Calculated properties

Task: estimate the DFT-LDA result for a substitutional Bi impurity at the Se site (Bi<sub>Se</sub>) (8-fold site) in Se<sub>2</sub>Zr in P4/nmm (1 out of 16).
Answer: calculated occupied-unoccupied gap 0.000 eV

Task: estimate the PET-MAD-S 1.6 (machine-learned potential) result for ordered Ba<sub>0.75</sub>Sr<sub>0.25</sub>TaIr in I4mm.
Answer: Hill shear modulus 28.00 GPa, Young's modulus (Voigt–Reuss–Hill average) 69.02 GPa, maximum zone-centre phonon frequency ω<sub>max</sub> of the modelled cell 219.2 1/cm, mixing enthalpy with respect to P4/nmm SrTaIr and P4/nmm BaTaIr 4.726 meV/atom, Poisson's ratio from the Hill-averaged bulk and shear moduli 0.232 and polycrystalline longitudinal sound velocity 2.861 km/s

Task: estimate the DFT-LDA result for the (010) surface of Zr5In in Cmmm (6.8 Å film) (remark: doubtful: it includes the strain energy of another functional's geometry).
Answer: γ<sub>surf</sub> 1.94 J/m2

Task: estimate the SG4 result for a substitutional Pb impurity at the Zr site (Pb<sub>Zr</sub>) in N<sub>8</sub>TaY<sub>3</sub>Zr<sub>3</sub> in R-3m (1 out of 12).
Answer: mean density of states in a window of roughly ±0.4 eV centred on E<sub>F</sub> 0.181 states/eV per atom

Q: What does DFT (PBEsol) give for Ir<sub>3</sub>PtRh<sub>3</sub> in R-3?
A: The formation enthalpy is -0.01 eV/atom.

Q: What does vdW-DF2 give for Al<sub>4</sub>Ni<sub>7</sub>Pt in Pm (remark: doubtful: it includes the strain energy of another functional's geometry)?
A: The formation enthalpy is -0.51 eV/atom.

Task: estimate the MN15-L result for a substitutional Ni impurity at the Fe site (Ni<sub>Fe</sub>) (12-fold site) in Fe<sub>5</sub>GaP in P4/mmm (1 out of 20).
Answer: mean density of states in a window of roughly ±0.4 eV centred on E<sub>F</sub> 0.596 states/eV per atom, spin polarization P close to the Fermi level -41.28 %, M<sub>tot</sub> per cell 51.63 Bohr magnetons and maximum local spin moment 2.851 Bohr magnetons

Task: estimate the HSE06 hybrid DFT result for the (001) face of Co<sub>2</sub>Ni<sub>2</sub>Pt in C2/m (12.1-Å-thick slab) (remark: doubtful: the run may have ended in a false, metastable or unconverged electronic or spin state).
Answer: workfunction 3.89 eV

Q: What does HSEsol give for a (0001) film of La<sub>2</sub>PPd<sub>6</sub> (around 11 Å in thickness, indices relative to the ordered structure's axes, outermost Pd exchanged for Cu) (remark: doubtful: this k-mesh is coarse for a metal)?
A: The workfunction is 3.71 eV.

Task: estimate the r2SCAN meta-GGA result for a (001) film of Pt2NiCu3 (about 11 Å thick (on the ordered crystal's own axes), with Co for the outermost Cu).
Answer: maximum local spin moment 2.236 Bohr magnetons

Q: What does LC-ωPBE give for ordered Cs<sub>0.5</sub>Rb<sub>0.5</sub>NaSe<sub>0.5</sub>S<sub>0.5</sub> in Imm2?
A: The calculated band gap is 7.86 eV.

Q: What does r2SCAN+SOC give for Ti5Si3 in P63/mcm?
A: The mean density of states in a window of roughly ±0.4 eV centred on E<sub>F</sub> is 0.640 states/eV per atom.